[DFT-r2SCAN] amorphous InGaZnO4, Zn atom (bonded to 4 O; 3.62 Å from the defect) at an O vacancy (charge 0; the missing O was bonded to 2 Ga and 2 Zn; nearest metals Ga at 1.4 Å, Zn at 1.6 Å, Zn at 2.3 Å, Ga at 2.4 Å and Zn at 3.5 Å) (remark: such values missed their lab check; a learned potential made the glass): ⁶⁷Zn quadrupole coupling C_Q (eQV_zz/h) = 16.8 MHz, asymmetry parameter η of the electric field gradient tensor = 0.38
[HSE06 on r2SCAN geometries] a-InZnO (In:Zn = 1:3), Zn atom (bonded to 4 O; to 5 O without the defect; 2.94 Å from the defect) at interstitial H (charge -1; as a hydroxyl; nearest metals In at 2.4 Å, Zn at 2.5 Å, Zn at 2.6 Å, Zn at 2.8 Å and Zn at 2.9 Å) (remark: such values missed their lab check; a learned potential made the glass; it may ionize in a larger cell; metals trap two of the electrons, and in HSE06 such forms are almost never as stable as charge +1; includes a lasting rearrangement of the glass): ⁶⁷Zn quadrupole coupling C_Q (eQV_zz/h) = -19.8 MHz
[LAK on r2SCAN geometries] a-InGaZnO (In:Ga:Zn = 1:1:2), Zn atom (bonded to 4 O; 2.51 Å from the defect) at interstitial H (charge -1; as a hydroxyl; nearest metals Zn at 2.4 Å, Zn at 2.5 Å, Zn at 2.6 Å, In at 2.8 Å and Zn at 3.1 Å) (remark: such values missed their lab check; a learned potential made the glass; it may ionize in a larger cell; metals trap two of the electrons, and in HSE06 such forms are almost never as stable as charge +1): ⁶⁷Zn quadrupole coupling C_Q (eQV_zz/h) = 31.0 MHz
[HSE06 on r2SCAN geometries] a-GaZnO (Ga:Zn = 1:5), Zn atom (bonded to 4 O; 3.77 Å from the defect) (the lower in coupling of 2 such) at an O vacancy (charge 0; the missing O was bonded to 4 Zn; nearest metals Zn at 1.6 Å, Zn at 1.7 Å, Zn at 1.7 Å, Zn at 1.9 Å and Zn at 3.7 Å) (remark: such values missed their lab check; a learned potential made the glass): ⁶⁷Zn quadrupole coupling C_Q (eQV_zz/h) = -36.2 MHz
[LAK on r2SCAN geometries] a-InGaZnO (In:Ga:Zn = 5:1:3), Zn atom (bonded to 4 O; 2.99 Å from the defect) at an O vacancy (charge +2; the missing O was bonded to 1 Ga and 2 Zn; nearest metals Zn at 2.4 Å, Ga at 2.5 Å, Zn at 2.7 Å, Zn at 3.0 Å and Zn at 3.4 Å) (remark: such values missed their lab check; a learned potential made the glass; includes a lasting rearrangement of the glass): ⁶⁷Zn quadrupole coupling C_Q (eQV_zz/h) = 24.1 MHz
[HSE06 on r2SCAN geometries] a-InZnO (In:Zn = 1:2), Zn atom (neighbours O at 1.92, 1.97, 1.97 and 2.22 Å; nearest metal Zn at 2.59 Å; 3.13 Å from the defect) at interstitial H (charge +1; as a hydroxyl; nearest metals Zn at 2.5 Å, Zn at 2.5 Å, In at 2.7 Å, In at 2.9 Å and Zn at 3.1 Å) (remark: such values missed their lab check; a learned potential made the glass; includes a lasting rearrangement of the glass): ⁶⁷Zn quadrupole coupling C_Q (eQV_zz/h) = 26.5 MHz, asymmetry parameter η of the electric field gradient tensor = 0.81
[DFT-r2SCAN] a-InZnO (In:Zn = 1:1), Zn atom (bonded to 3 O; to 4 O without the defect; 3.63 Å from the defect) at an O vacancy holding one H (charge -1; as H on metal; the missing O was bonded to 2 In and 1 Zn; nearest metals In at 1.9 Å, Zn at 2.1 Å, In at 2.2 Å, In at 3.2 Å and Zn at 3.6 Å) (remark: such values missed their lab check; a learned potential made the glass; the structure isn't a minimum in HSE06; it may ionize in a larger cell; metals trap two of the electrons, and in HSE06 such forms are almost never as stable as charge +1): ⁶⁷Zn quadrupole coupling C_Q (eQV_zz/h) = -24.0 MHz, asymmetry parameter η of the electric field gradient tensor = 0.88
[r2SCAN with semicore states] a-InGaZnO (In:Ga:Zn = 2:1:3), Zn atom (bonded to 4 O at 1.88 to 2.17 Å), defect-free, melt-quenched sample 2 (remark: such values missed their lab check; a learned potential made the glass): ⁶⁷Zn quadrupole coupling C_Q (eQV_zz/h) = -33.5 MHz
[LAK on r2SCAN geometries] amorphous In-Ga-Zn oxide (In:Ga:Zn = 1:3:6), Zn atom (bonded to 4 O at 1.95 to 2.13 Å), defect-free, quenched sample 4 (remark: such values missed their lab check; a learned potential made the glass): ⁶⁷Zn quadrupole coupling C_Q (eQV_zz/h) = -22.8 MHz
[DFT-r2SCAN] amorphous In-Ga-Zn oxide (In:Ga:Zn = 5:1:6), Zn atom (bonded to 4 O; 3.81 Å from the defect) at an O vacancy holding one H (charge -1; as H on metal; the missing O was bonded to 4 In; nearest metals In at 1.7 Å, In at 2.2 Å, In at 2.3 Å, In at 2.6 Å and In at 3.7 Å) (remark: such values missed their lab check; a learned potential made the glass; it may ionize in a larger cell; metals trap two of the electrons, and in HSE06 such forms are almost never as stable as charge +1): ⁶⁷Zn quadrupole coupling C_Q (eQV_zz/h) = -19.7 MHz, asymmetry parameter η of the electric field gradient tensor = 0.61
[HSE06 on r2SCAN geometries] a-InGaZnO (In:Ga:Zn = 2:1:2), Zn atom (bonded to 5 O; to 4 O without the defect; 3.00 Å from the defect) at interstitial H (charge -1; as a hydroxyl; nearest metals Zn at 2.6 Å, In at 2.7 Å, In at 2.7 Å, In at 2.8 Å and Zn at 3.0 Å) (remark: such values missed their lab check; a learned potential made the glass; metals trap two of the electrons, and in HSE06 such forms are almost never as stable as charge +1; includes a lasting rearrangement of the glass): ⁶⁷Zn quadrupole coupling C_Q (eQV_zz/h) = 29.3 MHz
[DFT-r2SCAN] a-InGaZnO (In:Ga:Zn = 1:3:2), Zn atom (bonded to 4 O; 3.59 Å from the defect) at an O vacancy holding one H (charge -1; as H on metal; the missing O was bonded to 3 Ga; nearest metals Ga at 1.6 Å, Ga at 1.8 Å, Ga at 2.1 Å, Ga at 3.4 Å and Ga at 3.6 Å) (remark: such values missed their lab check; a learned potential made the glass; metals trap two of the electrons, and in HSE06 such forms are almost never as stable as charge +1; the sign means little, as η is near 1): ⁶⁷Zn quadrupole coupling C_Q (eQV_zz/h) = -26.3 MHz, asymmetry parameter η of the electric field gradient tensor = 0.91
[HSE06 on r2SCAN geometries] a-InGaZnO (In:Ga:Zn = 4:2:3), Zn atom (bonded to 4 O; 2.45 Å from the defect) at interstitial H (charge -1; as a hydroxyl; nearest metals Zn at 2.5 Å, In at 2.5 Å, In at 2.5 Å, In at 2.7 Å and Zn at 2.9 Å) (remark: such values missed their lab check; a learned potential made the glass; it may ionize in a larger cell; metals trap two of the electrons, and in HSE06 such forms are almost never as stable as charge +1): ⁶⁷Zn quadrupole coupling C_Q (eQV_zz/h) = 28.0 MHz
[HSE06 on r2SCAN geometries] a-InGaZnO (In:Ga:Zn = 3:1:2), Zn atom (bonded to 4 O at 1.90 to 2.06 Å), defect-free, melt-quenched sample 4 (remark: such values missed their lab check; a learned potential made the glass): ⁶⁷Zn quadrupole coupling C_Q (eQV_zz/h) = 34.1 MHz
[HSE06 on r2SCAN geometries] amorphous In-Ga-Zn oxide (In:Ga:Zn = 1:2:1), Zn atom (bonded to 4 O at 1.90 to 2.18 Å), defect-free, quenched sample 1 (remark: such values missed their lab check; a learned potential made the glass; the sign means little, as η is near 1): ⁶⁷Zn quadrupole coupling C_Q (eQV_zz/h) = -29.5 MHz
[r2SCAN with semicore states] a-InGaZnO (In:Ga:Zn = 1:1:4), Zn atom (bonded to 4 O at 1.94 to 2.02 Å), defect-free, melt-quenched sample 1 (remark: such values missed their lab check; a learned potential made the glass): ⁶⁷Zn quadrupole coupling C_Q (eQV_zz/h) = 24.1 MHz